Calculated properties

[DFT-r2SCAN] tetragonal YFeRh4Ga2 (#123): ε_2^inter(0.5 eV) = 23, ε_2^inter(0.75 eV) = 30, ε_2^inter(1 eV) = 34, ε_2^inter(1.25 eV) = 30, ε_2^inter(1.5 eV) = 26, ε_2^inter(2 eV) = 24
[DFT-r2SCAN] tetragonal Pd4Cu4Zn (#139): ε_2^inter(3 eV) = 10, ε_2^inter(5 eV) = 5.5
[DFT-r2SCAN] HfTiAl2 (P4/mmm): ε_2^inter(3 eV) = 14, ε_2^inter(5 eV) = 9.8
[DFT-r2SCAN] orthorhombic Y2Pd5Cu5 (#47): ε_2^inter(0.5 eV) = 57, ε_2^inter(0.75 eV) = 43, ε_2^inter(1 eV) = 32, ε_2^inter(1.25 eV) = 34, ε_2^inter(1.5 eV) = 31, ε_2^inter(2 eV) = 22
[DFT-r2SCAN] monoclinic Zr3Zn2Ga4 (#12): ε_2^inter(0.5 eV) = 57, ε_2^inter(0.75 eV) = 29, ε_2^inter(1 eV) = 23, ε_2^inter(1.25 eV) = 23, ε_2^inter(1.5 eV) = 23, ε_2^inter(2 eV) = 18
[DFT-r2SCAN] tetragonal ScPt4In3 (#139): ε_2^inter(3 eV) = 9.4, ε_2^inter(5 eV) = 9.0
[DFT-r2SCAN] cubic Sr4Au (#221): ε_2^inter(3 eV) = 2.5, ε_2^inter(5 eV) = 1.7
[DFT-r2SCAN] trigonal Sr2NiZn6 (#164): ε_2^inter(0.5 eV) = 106, ε_2^inter(0.75 eV) = 61, ε_2^inter(1 eV) = 41, ε_2^inter(1.25 eV) = 30, ε_2^inter(1.5 eV) = 24, ε_2^inter(2 eV) = 15
[DFT-r2SCAN] monoclinic Ba2PtCu (#11): ε_2^inter(3 eV) = 9.6, ε_2^inter(5 eV) = 4.2
[r2SCAN+rVV10] trigonal Ba6PdPt2 (#162): ε_2^inter(3 eV) = 4.5, ε_2^inter(5 eV) = 3.4
[DFT-r2SCAN] hexagonal PdCd2Ga (#194): ε_2^inter(0.5 eV) = 13, ε_2^inter(0.75 eV) = 6.4, ε_2^inter(1 eV) = 9.1, ε_2^inter(1.25 eV) = 22, ε_2^inter(1.5 eV) = 23, ε_2^inter(2 eV) = 29
[DFT-r2SCAN] tetragonal GdFeCoSi2 (#119): ε_2^inter(3 eV) = 12, ε_2^inter(5 eV) = 7.7
[DFT-r2SCAN] orthorhombic Y2AuSi (#38): ε_2^inter(3 eV) = 8.1, ε_2^inter(5 eV) = 10
[DFT-r2SCAN] Sc3Ga2Ge3 (I4cm): ε_2^inter(0.5 eV) = 47, ε_2^inter(0.75 eV) = 53, ε_2^inter(1 eV) = 47, ε_2^inter(1.25 eV) = 40, ε_2^inter(1.5 eV) = 31, ε_2^inter(2 eV) = 27
[DFT-r2SCAN] tetragonal AgGaAl6 (#123): ε_2^inter(0.5 eV) = 179, ε_2^inter(0.75 eV) = 103, ε_2^inter(1 eV) = 59, ε_2^inter(1.25 eV) = 47, ε_2^inter(1.5 eV) = 31, ε_2^inter(2 eV) = 16
[DFT-r2SCAN] tetragonal Ti5Co4Ag (#123): ε_2^inter(3 eV) = 26, ε_2^inter(5 eV) = 9.3
[DFT-r2SCAN] orthorhombic ZrZn2Ga3 (#65): ε_2^inter(3 eV) = 26, ε_2^inter(5 eV) = 8.4
[DFT-r2SCAN] YMg5Au2 (Immm): ε_2^inter(3 eV) = 6.9, ε_2^inter(5 eV) = 2.6
[DFT-r2SCAN] hexagonal Pt2NbGa (#194): ε_2^inter(0.5 eV) = 3.1, ε_2^inter(0.75 eV) = 11, ε_2^inter(1 eV) = 23, ε_2^inter(1.25 eV) = 22, ε_2^inter(1.5 eV) = 14, ε_2^inter(2 eV) = 25
[DFT-r2SCAN] rhombohedral Ti2FeIrSb2 (#160): ε_2^inter(0.5 eV) = 10, ε_2^inter(0.75 eV) = 6.0, ε_2^inter(1 eV) = 4.7, ε_2^inter(1.25 eV) = 7.9, ε_2^inter(1.5 eV) = 11, ε_2^inter(2 eV) = 13
[r2SCAN+rVV10] monoclinic CuTe2Se2 (#15): ε_2^inter(3 eV) = 16, ε_2^inter(5 eV) = 5.5
[DFT-r2SCAN] orthorhombic SrGa2Ge2 (#62): ε_2^inter(0.5 eV) = 14, ε_2^inter(0.75 eV) = 7.8, ε_2^inter(1 eV) = 9.4, ε_2^inter(1.25 eV) = 11, ε_2^inter(1.5 eV) = 14, ε_2^inter(2 eV) = 25
[DFT-r2SCAN] Mg8In3 (C2/m): ε_2^inter(0.5 eV) = 124, ε_2^inter(0.75 eV) = 75, ε_2^inter(1 eV) = 56, ε_2^inter(1.25 eV) = 41, ε_2^inter(1.5 eV) = 39, ε_2^inter(2 eV) = 17
[DFT-r2SCAN] trigonal TiNi2P2 (#164): ε_2^inter(0.5 eV) = 50, ε_2^inter(0.75 eV) = 18, ε_2^inter(1 eV) = 16, ε_2^inter(1.25 eV) = 18, ε_2^inter(1.5 eV) = 19, ε_2^inter(2 eV) = 20
[DFT-r2SCAN] rhombohedral Au2SbTe (#166): ε_2^inter(3 eV) = 10, ε_2^inter(5 eV) = 4.3
[DFT-r2SCAN] HfTiC2 (R-3m): ε_2^inter(3 eV) = 13, ε_2^inter(5 eV) = 9.9
[DFT-r2SCAN] orthorhombic Mg3RhGa (#63): ε_2^inter(3 eV) = 14, ε_2^inter(5 eV) = 5.5
[DFT-r2SCAN] tetragonal ScIr2Ga7 (#139): ε_2^inter(3 eV) = 13, ε_2^inter(5 eV) = 8.7
[DFT-r2SCAN] orthorhombic Sr3Sn4 (#63): ε_2^inter(3 eV) = 13, ε_2^inter(5 eV) = 4.8
[DFT-r2SCAN] monoclinic Sc6Ge2Te3S (#12): ε_2^inter(3 eV) = 10, ε_2^inter(5 eV) = 7.3
[DFT-r2SCAN] WPd2Pt3 (P2/m): ε_2^inter(3 eV) = 17, ε_2^inter(5 eV) = 6.7
[DFT-r2SCAN] hexagonal Ti3Ir2In3 (#189): ε_2^inter(3 eV) = 18, ε_2^inter(5 eV) = 11